Simulation summary

Task: estimate the HSE06 result for YScCTe [P-6m2, #187] (on the lattice of YScCSe).
Answer: computed band gap 0.00 eV

Task: estimate the PBEsol result for Sc2InN3 [C2/c, #15] (remark: without LO-TO splitting).
Answer: highest zone-center phonon frequency 602 cm⁻¹

Task: estimate the rev-vdW-DF2 result for Mg2Hf4CN [P-3m1, #164].
Answer: computed band gap 0.00 eV

Q: What does PBEsol+DMFT give for Mo4S5Se3 [P3m1, #156]?
A: The largest lasting moment of a d shell in the paramagnet is 0.077 μB and the largest instantaneous moment of a d shell is 1.759 μB.